Cu4 Ga1 Zn3 (100) surface (space group P4/mmm)
functional: DFT-r2SCAN
E_surf: 1.21 J/m^2

ordered Mg0.5Zn0.5Te (112) surface (space group P-4m2)
functional: DFT-r2SCAN
ionization energy: 5.75 eV

N3 Ta1 V2 (space group C2/m)
functional: DFT-r2SCAN
E_f: -1.23 eV atom⁻¹

Mg2CdO3 (space group I4/mmm)
functional: r2SCAN+rVV10
volume per atom: 10.8 A^3/atom